Computed values

r2SCAN run on triclinic GaInZnSeS₃ in P1 finished: electron Frohlich coupling = 0.625, electron polaron binding = 21 meV, electron polaron mass = 0.24 m_e, hole Frohlich coupling = 1.38, hole polaron binding = 46 meV, mean longitudinal polar phonon = 33 meV
HSE06 + spin-orbit coupling run on hexagonal Ca₃IrC₃N₃ in P6₃/m, electrons in the conduction band finished: Seebeck coefficient at 300 K (doping 1e+18 per cm³) = -457 μV/K, Seebeck coefficient at 300 K (doping 1e+19 per cm³) = -263 μV/K, Seebeck coefficient at 300 K (doping 1e+20 per cm³) = -99 μV/K, Seebeck coefficient at 300 K (doping 1e+21 per cm³) = -24 μV/K
r2SCAN run on orthorhombic Li₄CaB₂O₆ in Pnnm finished: rms displacement at 298 K (B, a) = 0.080 Å, rms displacement at 298 K (B, b) = 0.080 Å, rms displacement at 298 K (B, c) = 0.084 Å, rms displacement at 298 K (O, a) = 0.087 Å, rms displacement at 298 K (O, b) = 0.089 Å, rms displacement at 298 K (O, c) = 0.103 Å
r2SCAN run on trigonal Sn₂ZrO₆ in P-31m finished: formation energy = -2.4 eV per atom
r2SCAN run on ilmenite-type zinc metatitanate finished: isochoric specific heat at 298 K = 0.590 J/(g K)
r²SCAN+rVV10 run on monoclinic ordered MgSnAs₀.₅P₁.₅ in C2, at T = 600 K finished: frequency below which heat is carried in 100 nm grains (50%) = 54 cm-1, frequency below which heat is carried in 100 nm grains (90%) = 143 cm-1
r²SCAN+rVV10 and r²SCAN run on orthorhombic Ga₂Te₃ (digallium tritelluride) in Imm2 (remark: signs depend on the cell's orientation) finished: piezoelectric stress coefficient (e15) = 0.14 C/m², piezoelectric stress coefficient (e24) = 0.18 C/m², piezoelectric stress coefficient (e31) = 0.12 C/m², piezoelectric stress coefficient (e32) = 0.16 C/m², piezoelectric stress coefficient (e33) = 0.13 C/m²
r2SCAN run on monoclinic InSrF₅ in C2/c, at T = 300 K finished: median free path (heat carriers) = 7.9 nm, median speed (heat carriers) = 2.6 km/s, median lifetime (heat carriers) = 2.8 ps
r²SCAN+rVV10 run on InAl4Sb5 in Imm2 finished: mean phonon frequency (In) = 119 cm-1, mean phonon frequency (Al) = 276 cm-1, mean phonon frequency (Sb) = 121 cm-1
r²SCAN+rVV10 run on EuBr2 in P4/n, at 300 K finished: frequency below which heat is carried in 100 nm grains (50%) = 25 cm-1, frequency below which heat is carried in 100 nm grains (90%) = 112 cm-1
r²SCAN + spin-orbit coupling run on triclinic V₂ZnO₂F₈ in P-1, p-type transport (remark: The holes are so heavy that they may hop rather than move in bands, which the calculation assumes) finished: Seebeck coefficient at 900 K (doping 1e+18 per cm³) = 866 μV/K, Seebeck coefficient at 900 K (doping 1e+19 per cm³) = 667 μV/K, Seebeck coefficient at 900 K (doping 1e+20 per cm³) = 469 μV/K, Seebeck coefficient at 900 K (doping 1e+21 per cm³) = 271 μV/K
r²SCAN+U run on monoclinic BaMnAs₂O₈ in C2/m finished: mean on site force constant (Ba) = 76 N/m, mean on site force constant (Mn) = 475 N/m, mean on site force constant (As) = 746 N/m, mean on site force constant (O) = 269 N/m
HSE06 + spin-orbit coupling run on PtF4 in Fdd2, electrons (remark: The electrons are so heavy that they may hop rather than move in bands, which the calculation assumes) finished: highest power factor over relaxation time (300 K) = 17 ×10¹⁰ W/(m K² s), highest power factor over relaxation time (600 K) = 21 ×10¹⁰ W/(m K² s), highest power factor over relaxation time (900 K) = 20 ×10¹⁰ W/(m K² s)
r2SCAN run on orthorhombic AlPd₂ in Pnma, at T = 600 K finished: median free path (heat carriers) = 7.8 nm, median speed (heat carriers) = 2.3 km/s, median lifetime (heat carriers) = 2.6 ps
r2SCAN run on monoclinic ordered In₀.₁₂₅Ga₀.₈₇₅N in Cm finished: rms displacement along one axis at 298 K (In) = 0.063 Å, rms displacement along one axis at 298 K (Ga) = 0.059 Å, rms displacement along one axis at 298 K (N) = 0.064 Å
r2SCAN run on YCuHfS4 in Imma finished: rms displacement along one axis at 298 K (Y) = 0.094 Å, rms displacement along one axis at 298 K (Cu) = 0.122 Å, rms displacement along one axis at 298 K (Hf) = 0.085 Å, rms displacement along one axis at 298 K (S) = 0.088 Å
HSE06 run on Zn2NiAsO6 in C2/c finished: electronic permittivity = 4.56, refractive index = 2.13, birefringence = 0.308, reflectance below the gap = 0.131, electronic polarisability = 13.3 Å³ per formula unit
r²SCAN+U and HSE06 run on monoclinic Sc₂Co₂Ca₅O₁₂ in C2 (remark: signs depend on the cell's orientation) finished: piezoelectric stress coefficient (e34) = 0.11 C/m², piezoelectric stress coefficient (e36) = -0.05 C/m²
r²SCAN+U run on orthorhombic Al₂FeTeO₈ in Cmmm, at T = 300 K finished: median speed (heat carriers along the best direction) = 4.2 km/s, median lifetime (heat carriers along the best direction) = 12 ps
r2SCAN run on hexagonal AlZnGd₃S₇ in P6₃ finished: isochoric specific heat at 298 K = 0.343 J/(g K)
r2SCAN run on tetragonal Sn₂PtRuTa₂ in I-42d (remark: without LO-TO splitting) finished: highest zone-center phonon = 242 cm⁻¹
r2SCAN run on Ca3Zn3Te2O12 in Ia-3d, at 300 K finished: cubic forces at classical thermal displacements percent of harmonic = 15, four phonon percent of heat carrying phonons scattering = 4, tunnelling percent of conductivity = 18
HSE06 + spin-orbit coupling run on triclinic C₁₀H₁₆Ag₂I₄N₄ in P-1, electrons in the conduction band finished: Seebeck coefficient at 900 K (doping 1e+18 per cm³) = -709 μV/K, Seebeck coefficient at 900 K (doping 1e+19 per cm³) = -511 μV/K, Seebeck coefficient at 900 K (doping 1e+20 per cm³) = -313 μV/K, Seebeck coefficient at 900 K (doping 1e+21 per cm³) = -118 μV/K
r2SCAN run on Cu3Au-type Zn₃Mn finished: highest phonon frequency = 245 cm-1, mean phonon frequency = 155 cm-1, Debye temperature of the mean phonon frequency = 297 K, widest phonon gap = 0 cm-1, zero point energy = 28.8 meV/atom, isochoric specific heat at 298 K = 0.378 J/(g K)
HSE06 + spin-orbit coupling run on Ca4Sb2Te in I-42d finished: undoped Seebeck coefficient (900 K) = 514 μV/K
r²SCAN+U run on MgFeF5 in P21/c, at 300 K finished: frequency below which heat is carried (50%) = 58 cm-1, frequency below which heat is carried (90%) = 279 cm-1
r2SCAN run on Rb2B12H12 in Fm-3 finished: mean on site force constant (Rb) = 25 N/m, mean on site force constant (B) = 445 N/m, mean on site force constant (H) = 151 N/m
r²SCAN + spin-orbit coupling run on BeGeAs2 in I-42d, electrons (remark: The undoped crystal's own electrons and holes change the coefficient by 10 μV/K or more up to 10¹⁸ per cm³ at 900 K, and the second set's often at heavier doping and lower temperature too. Those values hang on the gap, and on giving electrons and holes the same relaxation time. r2SCAN usually makes a gap too narrow. HSE06 gives these bands a gap of 1.19 eV) finished: Seebeck coefficient at 900 K (doping 1e+18 per cm³) = -452 μV/K, Seebeck coefficient at 900 K (doping 1e+19 per cm³) = -408 μV/K, Seebeck coefficient at 900 K (doping 1e+20 per cm³) = -232 μV/K, Seebeck coefficient at 900 K (doping 1e+21 per cm³) = -127 μV/K
PBEsol + spin-orbit coupling run on orthorhombic SnAuCa in Imm2 finished: resistivity at 300 K (a) = 29 μΩ cm, resistivity at 300 K (b) = 24 μΩ cm, resistivity at 300 K (c) = 32 μΩ cm
r2SCAN run on orthorhombic BeZn₂O₃ in Imm2, at T = 300 K finished: lattice thermal conductivity within one 100 nm grain (a) = 17 W/(m K), lattice thermal conductivity within one 100 nm grain (b) = 11 W/(m K), lattice thermal conductivity within one 100 nm grain (c) = 10 W/(m K)
r2SCAN run on hexagonal In₃AgPd₂Y₃ in P-62m finished: plasma energy = 3.6 eV, root mean square Fermi speed = 0.45 ×10⁶ m/s, states of both spins at Fermi level = 0.56 per eV per atom, electron phonon coupling lambda = 0.38, transport electron phonon coupling = 0.44, phonon energy below which half of the transport coupling lies = 12 meV
r2SCAN run on tetragonal ScCu₂LaO₂Se₂ in P4mm finished: powder d = 28.0 pm/V, largest d with pump and harmonic polarised alike = 33.1 pm/V, Miller ratio = 0.077 pm/V